Simulation summary

When RbMnP (space group P4/nmm, No. 129) is calculated with LDA (remark: doubtful: it includes the strain energy of another functional's geometry), the ΔH_f is -0.39 eV atom⁻¹.